Calculated properties

Crystal, System, Functional, Remark, "Transition-state level, with the zero of energy at the separated reactants [eV]"
bare Ru(0001), "reaction NiCp2 → C10H9Ni* + H* (by C-H scission; NiCp2 = bis(cyclopentadienyl)nickel), 1.01 nm² cell", RPBE//r2SCAN+rVV10, r2SCAN+rVV10 missed its lab check on barriers; crowded by its periodic images, -0.53